| Crystal | Space group | System | Theory | Remark | E(+/0) - E_VBM [eV] | E_CBM - E(+/0) [eV] | E(0/−) - E_VBM [eV] | E_CBM - E(0/−) [eV] |
|---|---|---|---|---|---|---|---|---|
| ordered Mg0.25Zn0.75Se | P-43m, #215 | As(Se), alloy with ordered site occupancies | DD-RSH-CAM | this method missed its lab check | 0.73 | 2.64 | 1.31 | 2.06 |